crystal & symmetry & method & result \\
\hline
orthorhombic BiCrO3 & Pnma & r2SCAN+U with spin-orbit coupling & θ_cant 1.33 deg; weak moment m_WFM per magnetic atom 0.058 μ_B \\
YNb4N3 & R-3m & r²SCAN & bulk modulus K 235 GPa \\